Simulation summary

| compound | case | method | remark | E_B(Al 2p3/2) − E_B(substrate Al 2p3/2) [eV] |
|---|---|---|---|---|
| chlorinated alpha-Al₂O₃ (0001) with 5.1 terminal Cl per nm² plus 5.1 bridging OH per nm² | surface Al atom (bonded to 3 O, H and Cl; 1.9 Å below the adsorbate-free surface's top heavy atom) beside the adsorbed product of the step O-H* + SiH2(NEt2)2 → O-SiH2(NEt2)* + HNEt2, 0.73 nm⁻² coverage | HSE06 ΔSCF on r2SCAN+rVV10 geometries | its lab check passed, but had no case like this; the product may have lower forms | 0.14 |
| AlN (0001) face with adsorbed fluorine (F/top-layer Al atomic ratio = 0.75) | surface Al atom (bonded to 3 N and F; 1.8 Å below the adsorbate-free surface's top heavy atom) beside intact adsorbed InMe3, 1.00 nm⁻² coverage | PBEsol ΔSCF on r2SCAN+rVV10 geometries | its lab check passed, but had no case like this; the slab has an unscreened polarization field; partly dissociated, with a bond stretched by over 18%; the slab's own field lowers the top's lines by roughly 0.55 eV against the substrate's; at best metastable, as a reacted form is lower; a bond of the surface opens | 0.83 |